Computed values

rhombohedral K2ScV3F12 (R-3m) | HSE06 | calculated bandgap energy 0.00 eV
triclinic C9H18N4O6 (P1) | HSE06 | calculated bandgap energy 6.26 eV
orthorhombic Sr4NiRuO8 (Cmmm) | HSE06 | calculated bandgap energy 1.16 eV
triclinic FeGe3 (P-1) | r2SCAN | calculated bandgap energy 0.00 eV
orthorhombic BaPtCuAl5 (Imm2) | r2SCAN | calculated bandgap energy 0.00 eV
trigonal Zr3Br4Cl2 (P3m1) | HSE06 | calculated bandgap energy 1.04 eV
SrCuBe2F8 (C2/m) | HSE06 | calculated bandgap energy 4.80 eV
triclinic C18H18ClNOS (P-1) | HSE06 | calculated bandgap energy 3.15 eV